First-principles data

Formula; Space group; Method; Enthalpy of formation [eV/atom]
V7Ru; I4/mmm; DFT (PBEsol); -0.18
CaLaIr4As4; P4/mmm; PET-MAD-S 1.6 (machine-learned potential); -0.72